Calculated properties

Compound	System	Theory	Remark	Result
amorphous InGaZnO4	O atom (bonded to 2 In and 2 Ga; 2.78 Å from the defect) at an O vacancy (charge +2; the missing O was bonded to 2 Ga and 1 Zn; nearest metals Zn at 2.1 Å, Ga at 2.4 Å, Zn at 2.9 Å, Ga at 2.9 Å and In at 3.1 Å)	LAK on r2SCAN geometries	such values missed their lab check; a learned potential made the glass; the sign means little, as η is near 1	¹⁷O C_Q -3.31 MHz
amorphous InGaZnO_x (In/Ga/Zn molar ratio 3/2/1)	O atom (bonded to 2 In and 1 Zn at 1.88 to 2.07 Å), quenched structure 4, no defects	r2SCAN	such values missed their lab check; a learned potential made the glass	¹⁷O C_Q 6.03 MHz; electric-field-gradient (EFG) asymmetry η 0.20
amorphous In-Zn mixed oxide with a molar In-to-Zn ratio of 5:1	O atom (bonded to 3 In and 1 Zn; 3.65 Å from the defect) at an O vacancy (charge +2; the missing O was bonded to 2 In and 1 Zn; nearest metals Zn at 2.3 Å, In at 2.3 Å, In at 2.5 Å, Zn at 3.0 Å and Zn at 3.1 Å)	r2SCAN	such values missed their lab check; a learned potential made the glass	¹⁷O C_Q 1.27 MHz; electric-field-gradient (EFG) asymmetry η 0.81
amorphous InGaZnO_x (In/Ga/Zn molar ratio 1/2/1)	O atom (bonded to 1 In, 2 Ga and 1 Zn at 1.89 to 2.35 Å), quenched structure 8, no defects	HSE06 on r2SCAN geometries	such values missed their lab check; a learned potential made the glass	¹⁷O C_Q 3.50 MHz
amorphous In-Ga mixed oxide with a molar In-to-Ga ratio of 1:5	O atom (bonded to 1 In and 3 Ga; to 1 In and 2 Ga without the defect; 3.57 Å from the defect) at interstitial H (charge -1; as a hydroxyl; nearest metals Ga at 2.5 Å, Ga at 2.5 Å, Ga at 2.6 Å, Ga at 2.6 Å and Ga at 3.0 Å)	LAK on r2SCAN geometries	such values missed their lab check; a learned potential made the glass; metals trap two of the electrons, and in HSE06 such forms are almost never as stable as charge +1	¹⁷O C_Q -3.13 MHz
amorphous In-Ga mixed oxide with a molar In-to-Ga ratio of 2:1	O atom (bonded to 2 In and 1 Ga; 2.99 Å from the defect) at an O vacancy holding one H (charge +1; as H on metal; the missing O was bonded to 2 In and 1 Ga; nearest metals Ga at 1.9 Å, In at 2.1 Å, In at 2.2 Å, In at 3.4 Å and In at 3.6 Å)	r2SCAN	such values missed their lab check; a learned potential made the glass	¹⁷O C_Q -6.26 MHz; electric-field-gradient (EFG) asymmetry η 0.74
amorphous In-Zn mixed oxide with a molar In-to-Zn ratio of 1:2	O atom (bonded to 2 In and 1 Zn; 2.84 Å from the defect) at an O vacancy holding one H (charge -1; as H on metal; the missing O was bonded to 3 In and 2 Zn; nearest metals In at 1.8 Å, Zn at 2.1 Å, In at 2.3 Å, In at 2.8 Å and Zn at 2.9 Å)	r2SCAN	such values missed their lab check; a learned potential made the glass; it may ionize in a larger cell; metals trap two of the electrons, and in HSE06 such forms are almost never as stable as charge +1	¹⁷O C_Q 3.33 MHz; electric-field-gradient (EFG) asymmetry η 0.61
amorphous In-Ga-Zn oxide (In:Ga:Zn = 2:3:1)	O atom (bonded to 2 Ga and 1 Zn; 3.12 Å from the defect) at an O vacancy holding two H (charge 0; as two H on metals; the missing O was bonded to 1 In, 2 Ga and 1 Zn; nearest metals Ga at 2.0 Å, Ga at 2.2 Å, In at 2.3 Å, Zn at 2.8 Å and Ga at 3.4 Å)	r2SCAN	such values missed their lab check; a learned potential made the glass	¹⁷O C_Q 5.63 MHz; electric-field-gradient (EFG) asymmetry η 0.56
amorphous In-Ga mixed oxide with a molar In-to-Ga ratio of 1:1	O atom (bonded to 3 In and 1 Ga; 3.95 Å from the defect) at an O vacancy holding one H (charge +1; as H on metal; the missing O was bonded to 1 In and 2 Ga; nearest metals Ga at 1.9 Å, In at 2.2 Å, Ga at 2.4 Å, Ga at 2.9 Å and Ga at 3.5 Å)	LAK on r2SCAN geometries	such values missed their lab check; a learned potential made the glass	¹⁷O C_Q -1.54 MHz
amorphous In-Ga mixed oxide with a molar In-to-Ga ratio of 1:2	O atom (bonded to 3 In and 1 Ga; 3.03 Å from the defect) at an O vacancy (charge +2; the missing O was bonded to 2 In and 1 Ga; nearest metals Ga at 2.2 Å, In at 2.5 Å, Ga at 2.5 Å, In at 2.9 Å and In at 3.5 Å)	LAK on r2SCAN geometries	such values missed their lab check; a learned potential made the glass	¹⁷O C_Q 2.25 MHz
amorphous Ga-Zn oxide (Ga:Zn = 5:1)	O atom (bonded to 3 Ga; 2.91 Å from the defect) at interstitial H (charge -1; as a hydroxyl; nearest metals Ga at 2.4 Å, Ga at 2.5 Å, Ga at 2.8 Å, Ga at 3.0 Å and Ga at 3.2 Å)	LAK on r2SCAN geometries	such values missed their lab check; a learned potential made the glass; metals trap two of the electrons; includes a lasting rearrangement of the glass	¹⁷O C_Q 5.06 MHz
amorphous InGaZnO_x (In/Ga/Zn molar ratio 2/1/3)	O atom (neighbours Zn at 1.94 Å (which has 3 O), Zn at 1.97 Å (3 O), Zn at 2.01 Å (4 O), Zn at 2.06 Å (4 O); 3.24 Å from the defect) at an O vacancy (charge 0; the missing O was bonded to 2 In and 2 Zn; nearest metals In at 1.3 Å, Zn at 2.1 Å, In at 2.4 Å, Zn at 3.1 Å and Zn at 3.1 Å)	LAK on r2SCAN geometries	such values missed their lab check; a learned potential made the glass	¹⁷O C_Q -2.90 MHz; electric-field-gradient (EFG) asymmetry η 0.28
glassy Ga2O3	O atom (bonded to 3 Ga; 2.68 Å from the defect) at interstitial H (charge -1; as H on metal; nearest metals Ga at 1.6 Å, Ga at 2.0 Å, Ga at 2.7 Å, Ga at 2.9 Å and Ga at 2.9 Å)	r2SCAN	such values missed their lab check; a learned potential made the glass; usually not the lowest form at this charge	¹⁷O C_Q 5.39 MHz; electric-field-gradient (EFG) asymmetry η 0.26
amorphous InGaZnO_x (In/Ga/Zn molar ratio 10/1/1)	O atom (bonded to 3 In at 2.08 to 2.14 Å), quenched structure 6, no defects	HSE06 on r2SCAN geometries	such values missed their lab check; a learned potential made the glass; the sign means little, as η is near 1	¹⁷O C_Q -5.47 MHz
amorphous InGaZnO_x (In/Ga/Zn molar ratio 1/4/1)	O atom (bonded to 1 In and 2 Ga at 1.85 to 2.10 Å), quenched structure 5, no defects	r2SCAN	such values missed their lab check; a learned potential made the glass	¹⁷O C_Q 5.83 MHz; electric-field-gradient (EFG) asymmetry η 0.27
amorphous Ga-Zn mixed oxide with a molar Ga-to-Zn ratio of 1:1	O atom (bonded to 2 Ga and 1 Zn; 2.90 Å from the defect) at interstitial H (charge -1; as H on metal; nearest metals Zn at 1.6 Å, Zn at 1.8 Å, Ga at 2.8 Å, Zn at 2.9 Å and Zn at 2.9 Å)	HSE06 on r2SCAN geometries	such values missed their lab check; a learned potential made the glass; usually not the lowest form at this charge	¹⁷O C_Q 4.84 MHz
amorphous Ga-Zn oxide (Ga:Zn = 1:5)	O atom (bonded to 1 Ga and 3 Zn; 2.55 Å from the defect) at an O vacancy with one H 2.6 Å away (charge -1; as H on metal; the missing O was bonded to 1 Ga and 2 Zn; the metals nearest to the vacant site are Zn at 1.4 Å, Zn at 1.5 Å, Zn at 1.8 Å, Ga at 2.5 Å and Zn at 2.9 Å)	LAK on r2SCAN geometries	such values missed their lab check; a learned potential made the glass; it may ionize in a larger cell; metals trap two of the electrons, and in HSE06 such forms are almost never as stable as charge +1	¹⁷O C_Q -2.98 MHz
amorphous In-Zn oxide (In:Zn = 2:1)	O atom (bonded to 3 In and 1 Zn; 2.99 Å from the defect) at an O vacancy (charge 0; the missing O was bonded to 3 In and 1 Zn; nearest metals In at 2.0 Å, In at 2.1 Å, In at 2.5 Å, Zn at 2.8 Å and In at 3.0 Å)	HSE06 on r2SCAN geometries	such values missed their lab check; a learned potential made the glass; it may ionize in a larger cell	¹⁷O C_Q 1.47 MHz
amorphous InGaZnO_x (In/Ga/Zn molar ratio 4/1/1)	O atom (bonded to 3 In; 3.25 Å from the defect) at an O vacancy with one H 4.2 Å away (charge -1; as H on metal; the missing O was bonded to 1 In and 2 Ga; the metals nearest to the vacant site are Zn at 1.7 Å, In at 1.8 Å, In at 2.3 Å, In at 2.4 Å and Ga at 3.5 Å)	r2SCAN	such values missed their lab check; a learned potential made the glass; metals trap two of the electrons, and in HSE06 such forms are almost never as stable as charge +1	¹⁷O C_Q 5.23 MHz; electric-field-gradient (EFG) asymmetry η 0.38
amorphous In-Ga-Zn oxide (In:Ga:Zn = 1:3:6)	O atom (bonded to 4 Zn; 2.94 Å from the defect) at interstitial H (charge -1; as H on metal; nearest metals Zn at 1.7 Å, Zn at 1.7 Å, Ga at 2.9 Å, Zn at 3.1 Å and Ga at 3.4 Å)	LAK on r2SCAN geometries	such values missed their lab check; a learned potential made the glass; usually not the lowest form at this charge	¹⁷O C_Q -2.08 MHz
amorphous Ga-Zn mixed oxide with a molar Ga-to-Zn ratio of 2:1	O atom (bonded to 1 Ga and 3 Zn; 3.20 Å from the defect) at interstitial H (charge +1; as a hydroxyl; nearest metals Zn at 2.4 Å, Zn at 2.5 Å, Ga at 2.6 Å, Zn at 2.7 Å and Ga at 3.0 Å)	HSE06 on r2SCAN geometries	such values missed their lab check; a learned potential made the glass; includes a lasting rearrangement of the glass; the sign means little, as η is near 1	¹⁷O C_Q -2.72 MHz
amorphous InGaZnO_x (In/Ga/Zn molar ratio 4/2/3)	O atom (bonded to 1 Ga and 2 Zn; 3.49 Å from the defect) at an O vacancy (charge 0; the missing O was bonded to 1 In, 1 Ga and 1 Zn; nearest metals Ga at 1.7 Å, Zn at 1.9 Å, In at 2.4 Å, Zn at 3.0 Å and Zn at 3.5 Å)	HSE06 on r2SCAN geometries	such values missed their lab check; a learned potential made the glass	¹⁷O C_Q 3.61 MHz
amorphous In-Ga-Zn oxide (In:Ga:Zn = 3:1:1)	O atom (bonded to 1 In, 1 Ga and 2 Zn; to 2 In, 1 Ga and 2 Zn without the defect; 2.73 Å from the defect) at interstitial H (charge -1; as H on metal; nearest metals Zn at 1.7 Å, In at 1.8 Å, Zn at 2.8 Å, Ga at 3.1 Å and In at 3.2 Å)	HSE06 on r2SCAN geometries	such values missed their lab check; a learned potential made the glass; usually not the lowest form at this charge	¹⁷O C_Q 3.20 MHz
amorphous Ga-Zn mixed oxide with a molar Ga-to-Zn ratio of 1:2	O atom (bonded to 1 Ga and 3 Zn; 3.15 Å from the defect) at an O vacancy holding one H (charge -1; as H on metal; the missing O was bonded to 1 Ga and 2 Zn; nearest metals Zn at 1.3 Å, Zn at 2.0 Å, Ga at 2.7 Å, Ga at 3.2 Å and Ga at 3.4 Å)	LAK on r2SCAN geometries	such values missed their lab check; a learned potential made the glass; metals trap two of the electrons, and in HSE06 such forms are almost never as stable as charge +1	¹⁷O C_Q -3.70 MHz